Simulation summary

| formula | system | theory | remark | Bader charge on the reacting W atom in the transition state [e] | Bader charge on the reacting O atom in the transition state [e] | Bader charge on the reacting Hf atom in the transition state [e] | Bader charge on the reacting Cl atom in the transition state [e] |
|---|---|---|---|---|---|---|---|
| bare W(110) | reaction [C3H7O]* + HfCl4 → Cl* + [C3H7O]HfCl3 at a full inhibitor layer of isopropanol (bound by iPrOH → C3H7O* + ½ H2; 4.0 per nm²), 1.48 nm² cell | r2SCAN+rVV10 | an unconfirmed saddle | -0.04 | -1.17 | 2.37 | -0.69 |